{"formula": "Hf3Si3N8", "sg": "P-6", "xc": "PBEsol", "m_e* [m_0]": 0.43}
{"formula": "cubic GeSiO4", "sg": "F-43m", "case": "on the lattice of SnSiO4", "xc": "r²SCAN", "m_e* [m_0]": 0.37}
{"formula": "rhombohedral CdMgSn2O6", "sg": "R3", "case": "+2.4% biaxial strain in the (11-20) plane", "xc": "PBE+D3", "m_e* [m_0]": 0.22}
{"formula": "monoclinic GaAl2PAs2", "sg": "Cm", "xc": "r²SCAN", "remark": "doubtful", "m_e* [m_0]": 0.33}
{"formula": "orthorhombic Sr2HfZrO6", "sg": "Pmm2", "case": "at 3 GPa", "xc": "r²SCAN", "remark": "doubtful: this method may have relaxed the cell to another structure than the given one", "m_e* [m_0]": 0.51}
{"formula": "trigonal InGa3Se3S", "sg": "P3m1", "xc": "PBE+D3(BJ)", "m_e* [m_0]": 0.12}
{"formula": "monoclinic W4Se5Te3", "sg": "Cm", "case": "-0.75% uniaxial strain along [001]", "xc": "PBE+D3(BJ)", "remark": "doubtful: the k-points may have missed a band edge, or a crossing of bands", "m_e* [m_0]": 0.44}
{"formula": "GeTi3O8", "sg": "R3m", "xc": "GFN1-xTB (tight binding)", "remark": "doubtful", "m_e* [m_0]": 2.14}
{"formula": "tetragonal Sn2HfZrO6", "sg": "P4/mmm", "case": "on the lattice of Pb2HfZrO6", "xc": "r²SCAN", "remark": "doubtful", "m_e* [m_0]": 0.27}
{"formula": "TaNbO5", "sg": "P2/m", "xc": "PBEsol", "remark": "doubtful", "m_e* [m_0]": 1.48}
{"formula": "tetragonal CsKMgSe2", "sg": "P-4m2", "xc": "LDA", "m_e* [m_0]": 0.29}
{"formula": "Pb2SSe", "case": "sheet", "xc": "vdW-DF-cx", "remark": "doubtful", "m_e* [m_0]": 0.14}